r2SCAN+rVV10 gives Sn_ad on free-standing ML 2H-MoS$_2$ (remark: not checked against measurements) a binding energy of the free neutral atom to the sheet (positive if bound) of 1.19 eV.